DFT results

1. beta-Ga2O3 (space group C2/m), (Ca_{Ga} + Cl_{O}) complex, charge +2, spin 1, on the Ga site with 4 O at a mean 1.84 Å and the O site with 3 Ga at a mean 1.91 Å, about C1 symmetry, nucleus: Ga with 4 O at 1.81 to 1.89 Å, 1.89 Å from the atom with the most spin: DFT-HSE06 (remark: the isotropic part lacks core polarization) principal ⁶⁹Ga hyperfine value (smallest in size) -29.8 MHz, principal ⁶⁹Ga hyperfine value (middle in size) -30.8 MHz, principal ⁶⁹Ga hyperfine value (largest in size) -32.2 MHz
2. wurtzite GaN (space group P63mc), (Sc_{Ga} + Zn_{Ga}) complex, charge 0, spin 1/2, about Cs symmetry, nucleus: Ga with 4 N at 1.93 to 1.96 Å, 1.95 Å from the atom with the most spin: DFT-HSE06 (remark: the isotropic part lacks core polarization) principal ⁶⁹Ga hyperfine value (smallest in size) -83.6 MHz, principal ⁶⁹Ga hyperfine value (middle in size) -86.5 MHz, principal ⁶⁹Ga hyperfine value (largest in size) -86.6 MHz